Computed values

At the r²SCAN+rVV10 level, the reaction Ru(chd)(CO)2* + H2 → Ru(chd)(CO)(H2)* + CO (with the co-reactant's H-H bond parted) on amorphous SiO2 with 4.1 OH per nm², carrying the product of Ru(chd)(CO)3 → Ru(chd)(CO)2* + CO (1.45 nm² cell) (remark: one patch of a glass that a learned potential made; the precursor's own reaction is doubtful; the slab has a lower form) shows a length of the new Ru-H bond in the product of 1.56 Å.